{"formula": "(001) face of silicon (2×1 structure, rest of the surface covered with H)", "case": "band of the twist of SiH2 bonded to two Si (one mode per cell) at the reacting site before the step Cl* + H* → HCl(g) (with both atoms from the first of two neighbouring top atoms that aren't dimerised (SiH-Cl and SiH-H); each site atom also has an outer H), lateral cell size 2.4 nm²", "xc": "DFT-PBEsol", "remark": "not checked against measurements; rough, from few k-points", "in-plane IR intensity per cell (x + y) [km/mol]": 5.7}
{"formula": "a-SiO2 (4.1 OH/nm²)", "case": "band of the twist of CH2 bonded to C and N (mixed with the rock of CH3 bonded to C; 3 modes per cell) at the reacting site before the step O-H* + O-Hf(NEtMe)3* → (O)2Hf(NEtMe)2* + HNEtMe (earlier: Hf(NEtMe)4 binds at O-H and loses NEtMe as HNEtMe), lateral cell size 1.5 nm²", "xc": "DFT-PBEsol", "remark": "not checked against measurements; one small patch, and a learned potential made the glass; rough, from few k-points", "in-plane IR intensity per cell (x + y) [km/mol]": 14}